{"formula": "an isolated pair of neutral Se and Cd atoms", "case": "lowest electronic state found, relative to the separate atoms", "xc": "scalar-relativistic MP2", "remark": "not checked against measurements", "pair potential V(r) at r = 0.8 Å [eV]": 486.2, "pair potential V(r) at r = 0.9 Å [eV]": 296.8, "pair potential V(r) at r = 1 Å [eV]": 181.0, "pair potential V(r) at r = 1.1 Å [eV]": 111.9, "pair potential V(r) at r = 1.2 Å [eV]": 70.30, "pair potential V(r) at r = 1.3 Å [eV]": 44.56}
{"formula": "an isolated pair of neutral Al and Mo atoms", "case": "lowest electronic state found, relative to the separate atoms", "xc": "scalar-relativistic ωB97M-V", "remark": "not checked against measurements", "pair potential V(r) at r = 1.1 Å [eV]": 66.21, "pair potential V(r) at r = 1.2 Å [eV]": 42.90, "pair potential V(r) at r = 1.3 Å [eV]": 27.65, "pair potential V(r) at r = 1.4 Å [eV]": 17.76, "pair potential V(r) at r = 1.5 Å [eV]": 11.31, "pair potential V(r) at r = 1.6 Å [eV]": 7.083}
{"formula": "neutral Ar atom interacting with a neutral La atom in vacuum", "case": "pair energy minus the sum of the isolated-atom energies, lowest state found", "xc": "scalar-relativistic PBE0", "remark": "not checked against measurements", "pair potential V(r) at r = 0.25 Å [eV]": 10369.0, "pair potential V(r) at r = 0.3 Å [eV]": 6733.0, "pair potential V(r) at r = 0.35 Å [eV]": 4535.1, "pair potential V(r) at r = 0.4 Å [eV]": 3188.1, "pair potential V(r) at r = 0.45 Å [eV]": 2323.1, "pair potential V(r) at r = 0.5 Å [eV]": 1733.0}
{"formula": "an isolated pair of neutral S and Se atoms", "case": "lowest electronic state found, relative to the separate atoms", "xc": "scalar-relativistic PBE0", "remark": "not checked against measurements", "pair potential V(r) at r = 1.1 Å [eV]": 61.98, "pair potential V(r) at r = 1.2 Å [eV]": 38.64, "pair potential V(r) at r = 1.3 Å [eV]": 22.76, "pair potential V(r) at r = 1.4 Å [eV]": 12.21, "pair potential V(r) at r = 1.5 Å [eV]": 5.367, "pair potential V(r) at r = 1.6 Å [eV]": 1.046}
{"formula": "neutral Cu atom interacting with a neutral Hg atom in vacuum", "case": "pair energy minus the sum of the isolated-atom energies, lowest state found", "xc": "scalar-relativistic MP2", "remark": "not checked against measurements", "pair potential V(r) at r = 2.4 Å [eV]": -0.296}
{"formula": "neutral Xe atom interacting with a neutral Ta atom in vacuum", "case": "pair energy minus the sum of the isolated-atom energies, lowest state found", "xc": "scalar-relativistic r²SCAN", "remark": "not checked against measurements", "pair potential V(r) at r = 0.9 Å [eV]": 486.3, "pair potential V(r) at r = 1 Å [eV]": 314.5, "pair potential V(r) at r = 1.1 Å [eV]": 207.6}
{"formula": "neutral Be atom interacting with a neutral Fe atom in vacuum", "case": "pair energy minus the sum of the isolated-atom energies, lowest state found", "xc": "scalar-relativistic Hartree-Fock", "remark": "not checked against measurements", "pair potential V(r) at r = 0.1 Å [eV]": 7564.8, "pair potential V(r) at r = 0.125 Å [eV]": 5301.4, "pair potential V(r) at r = 0.15 Å [eV]": 3894.4, "pair potential V(r) at r = 0.2 Å [eV]": 2267.7, "pair potential V(r) at r = 0.25 Å [eV]": 1403.9, "pair potential V(r) at r = 0.3 Å [eV]": 913.6}
{"formula": "neutral Kr atom interacting with a neutral Rh atom in vacuum", "case": "pair energy minus the sum of the isolated-atom energies, lowest state found", "xc": "scalar-relativistic r²SCAN", "remark": "not checked against measurements", "pair potential V(r) at r = 1.3 Å [eV]": 48.06, "pair potential V(r) at r = 1.4 Å [eV]": 31.10, "pair potential V(r) at r = 1.5 Å [eV]": 20.14, "pair potential V(r) at r = 1.6 Å [eV]": 12.99, "pair potential V(r) at r = 1.8 Å [eV]": 5.111, "pair potential V(r) at r = 2 Å [eV]": 1.779}
{"formula": "neutral Br atom interacting with a neutral Sn atom in vacuum", "case": "pair energy minus the sum of the isolated-atom energies, lowest state found", "xc": "scalar-relativistic MP2", "remark": "not checked against measurements", "pair potential V(r) at r = 0.9 Å [eV]": 326.9, "pair potential V(r) at r = 1 Å [eV]": 204.7, "pair potential V(r) at r = 1.1 Å [eV]": 131.9, "pair potential V(r) at r = 1.2 Å [eV]": 86.78, "pair potential V(r) at r = 1.3 Å [eV]": 57.62, "pair potential V(r) at r = 1.4 Å [eV]": 38.04}
{"formula": "neutral Be atom interacting with a neutral La atom in vacuum", "case": "pair energy minus the sum of the isolated-atom energies, lowest state found", "xc": "scalar-relativistic Hartree-Fock", "remark": "not checked against measurements", "pair potential V(r) at r = 0.4 Å [eV]": 912.3, "pair potential V(r) at r = 0.45 Å [eV]": 681.2, "pair potential V(r) at r = 0.5 Å [eV]": 516.1, "pair potential V(r) at r = 0.6 Å [eV]": 305.2, "pair potential V(r) at r = 0.7 Å [eV]": 189.2, "pair potential V(r) at r = 0.8 Å [eV]": 123.4}
{"formula": "neutral He atom interacting with a neutral Ni atom in vacuum", "case": "pair energy minus the sum of the isolated-atom energies, lowest state found", "xc": "scalar-relativistic CCSD(T)", "remark": "not checked against measurements", "pair potential V(r) at r = 0.05 Å [eV]": 11066.2, "pair potential V(r) at r = 0.07 Å [eV]": 6963.5, "pair potential V(r) at r = 0.1 Å [eV]": 4096.4, "pair potential V(r) at r = 0.125 Å [eV]": 2874.4, "pair potential V(r) at r = 0.15 Å [eV]": 2114.5, "pair potential V(r) at r = 0.2 Å [eV]": 1234.8}
{"formula": "neutral Co atom interacting with a neutral Y atom in vacuum", "case": "pair energy minus the sum of the isolated-atom energies, lowest state found", "xc": "scalar-relativistic MP2", "remark": "not checked against measurements", "pair potential V(r) at r = 0.35 Å [eV]": 4660.2, "pair potential V(r) at r = 0.4 Å [eV]": 3239.5, "pair potential V(r) at r = 0.45 Å [eV]": 2324.1, "pair potential V(r) at r = 0.5 Å [eV]": 1694.8, "pair potential V(r) at r = 0.6 Å [eV]": 952.8, "pair potential V(r) at r = 0.7 Å [eV]": 530.6}
{"formula": "neutral Os atom interacting with a neutral Au atom in vacuum", "case": "pair energy minus the sum of the isolated-atom energies, lowest state found", "xc": "scalar-relativistic MP2", "remark": "not checked against measurements; lacks spin-orbit coupling, which matters here", "pair potential V(r) at r = 1.2 Å [eV]": 126.2, "pair potential V(r) at r = 1.3 Å [eV]": 79.75, "pair potential V(r) at r = 1.4 Å [eV]": 50.33, "pair potential V(r) at r = 1.5 Å [eV]": 31.57, "pair potential V(r) at r = 1.6 Å [eV]": 19.56, "pair potential V(r) at r = 1.8 Å [eV]": 6.427}
{"formula": "neutral Lu atom interacting with a neutral Au atom in vacuum", "case": "pair energy minus the sum of the isolated-atom energies, lowest state found", "xc": "scalar-relativistic Hartree-Fock", "remark": "not checked against measurements", "pair potential V(r) at r = 0.45 Å [eV]": 7437.8, "pair potential V(r) at r = 0.5 Å [eV]": 5231.9, "pair potential V(r) at r = 0.6 Å [eV]": 2645.1, "pair potential V(r) at r = 0.7 Å [eV]": 1440.9, "pair potential V(r) at r = 0.8 Å [eV]": 821.8, "pair potential V(r) at r = 0.9 Å [eV]": 483.2}
{"formula": "neutral Cl atom interacting with a neutral Y atom in vacuum", "case": "pair energy minus the sum of the isolated-atom energies, lowest state found", "xc": "scalar-relativistic r²SCAN", "remark": "not checked against measurements", "pair potential V(r) at r = 0.2 Å [eV]": 11981.9, "pair potential V(r) at r = 0.25 Å [eV]": 7330.5, "pair potential V(r) at r = 0.3 Å [eV]": 4794.2, "pair potential V(r) at r = 0.35 Å [eV]": 3326.6, "pair potential V(r) at r = 0.4 Å [eV]": 2399.1, "pair potential V(r) at r = 0.45 Å [eV]": 1717.9}
{"formula": "neutral Ni atom interacting with a neutral Pd atom in vacuum", "case": "pair energy minus the sum of the isolated-atom energies, lowest state found", "xc": "scalar-relativistic MP2", "remark": "not checked against measurements", "pair potential V(r) at r = 0.3 Å [eV]": 8179.5, "pair potential V(r) at r = 0.35 Å [eV]": 5495.2, "pair potential V(r) at r = 0.4 Å [eV]": 3810.8, "pair potential V(r) at r = 0.45 Å [eV]": 2733.3, "pair potential V(r) at r = 0.5 Å [eV]": 2004.2, "pair potential V(r) at r = 0.6 Å [eV]": 1046.2}